RuAl(110) with 1.0 F per square nanometre adsorbed on its terrace, etch step *RuF + *F → RuF2(g) (the Ru is an adatom, and takes F from the terrace), surface area of 1.00 nm² per cell
functional: rev-vdW-DF2//r2SCAN+rVV10
remark: not checked against measurements; its electronic state is in doubt; r2SCAN+rVV10's magnetism here may be an artefact; the open-shell product is less sure
overall reaction energy to the desorbed products: 4.80 eV
E_des of the product from its lowest-energy adsorbed state found: 4.78 eV

surface reaction N2H4(ads) → 2 NH2(ads) on Mo(110) with CO preadsorbed at a coverage of 12.5 nm⁻², in-plane cell area 1.12 nm²
functional: optB88-vdW//rev-vdW-DF2
remark: not checked against measurements
Δ_rE for separately adsorbed species: -1.28 eV

bond scission of adsorbed OOH that gives O2* and H* on platinum (111)
functional: rev-vdW-DF2
remark: not checked against measurements
Δ_rE for separately adsorbed species: -0.03 eV

Al(iPr-amd)Cl2* → AlCl2* + iPr-amd* over Al-terminated Ni2Al3(10-11), iPr-amd: N,N'-diisopropylacetamidinate
functional: RPBE//rev-vdW-DF2
remark: this method puts whole depositions too far uphill
Δ_rE for separately adsorbed species: -1.21 eV